Simulation summary

Task: estimate the DFT-r2SCAN result for an O atom (bonded to 2 In and 2 Ga; 3.36 Å from the defect) at an O vacancy (charge 0; the missing O was bonded to 3 In and 1 Zn; nearest metals Zn at 1.6 Å, In at 2.0 Å, In at 2.3 Å, In at 2.5 Å and Zn at 3.0 Å) in amorphous-phase InGaZnO₄ (remark: such values missed their lab check; a learned potential made the glass).
Answer: ¹⁷O C_Q 2.74 MHz and η (EFG) 0.36

Q: What does DFT-r2SCAN give for an O atom (bonded to 4 In; 3.04 Å from the defect) at interstitial H (charge +1; as a hydroxyl; nearest metals Ga at 2.5 Å, Ga at 2.5 Å, In at 2.6 Å, Ga at 2.7 Å and In at 3.1 Å) in amorphous mixed oxide of indium, gallium and zinc in the atomic proportions 2:2:1 (remark: such values missed their lab check; a learned potential made the glass)?
A: The ¹⁷O C_Q is -1.92 MHz and the η (EFG) is 0.24.

Task: estimate the DFT-r2SCAN result for an O atom (bonded to 2 In and 1 Ga; to 1 In, 1 Ga and 1 Zn without the defect; 1.60 Å from the defect) at interstitial H (charge -1; as a hydroxyl; nearest metals In at 2.3 Å, In at 2.5 Å, Zn at 2.5 Å, In at 2.6 Å and In at 2.8 Å) in amorphous mixed oxide of indium, gallium and zinc in the atomic proportions 4:2:3 (remark: such values missed their lab check; a learned potential made the glass; metals trap two of the electrons, and in HSE06 such forms are almost never as stable as charge +1; the sign means little, as η is near 1).
Answer: ¹⁷O C_Q -3.44 MHz and η (EFG) 0.91

Q: What does HSE06 on r2SCAN geometries give for an O atom (bonded to 4 In at 2.14 to 2.20 Å) in amorphous mixed oxide of indium, gallium and zinc in the atomic proportions 3:1:1 (defect-free, quenched sample 2) (remark: such values missed their lab check; a learned potential made the glass; the sign means little, as η is near 1)?
A: The ¹⁷O C_Q is -1.84 MHz.

Task: estimate the HSE06 on r2SCAN geometries result for an O atom (bonded to 4 In; 3.44 Å from the defect) at interstitial H (charge +1; as a hydroxyl; nearest metals Ga at 2.7 Å, In at 2.8 Å, In at 2.8 Å, In at 2.8 Å and Zn at 2.9 Å) in amorphous mixed oxide of indium, gallium and zinc in the atomic proportions 3:1:2 (remark: such values missed their lab check; a learned potential made the glass; includes a lasting rearrangement of the glass).
Answer: ¹⁷O C_Q 2.71 MHz

Q: What does LAK on r2SCAN geometries give for an O atom (bonded to 3 In and 1 Ga at 1.90 to 2.52 Å) in In-Ga-O in the amorphous phase (In:Ga at. ratio 2:1) (defect-free, quenched sample 2) (remark: such values missed their lab check; a learned potential made the glass)?
A: The ¹⁷O C_Q is -2.49 MHz.

Q: What does LAK on r2SCAN geometries give for an O atom (bonded to 2 In and 2 Zn; 2.66 Å from the defect) at an O vacancy holding one H (charge -1; as H on metal; the missing O was bonded to 2 In and 2 Zn; nearest metals Zn at 1.8 Å, In at 2.0 Å, Zn at 2.3 Å, In at 2.7 Å and In at 3.7 Å) in amorphous In-Ga-Zn oxide (In:Ga:Zn = 5:1:6) (remark: such values missed their lab check; a learned potential made the glass; it may ionize in a larger cell; metals trap two of the electrons, and in HSE06 such forms are almost never as stable as charge +1)?
A: The ¹⁷O C_Q is -2.51 MHz.

Q: What does DFT-r2SCAN give for an O atom (bonded to 1 In, 1 Ga and 1 Zn; 2.65 Å from the defect) at an O vacancy (charge +2; the missing O was bonded to 2 In and 2 Zn; nearest metals Zn at 2.0 Å, In at 2.4 Å, In at 2.4 Å, Zn at 3.0 Å and Ga at 3.4 Å) in amorphous In-Ga-Zn oxide (In:Ga:Zn = 1:1:2) (remark: such values missed their lab check; a learned potential made the glass; includes a lasting rearrangement of the glass)?
A: The ¹⁷O C_Q is 4.82 MHz and the η (EFG) is 0.29.